Simulation summary

HfZrSnC [P63mc, hexagonal] by r2SCAN => average interband dielectric loss factor ε″ over the 800–2500 nm band 21
Ca2Ir [I4/mcm] by r2SCAN => average interband dielectric loss factor ε″ over the 800–2500 nm band 18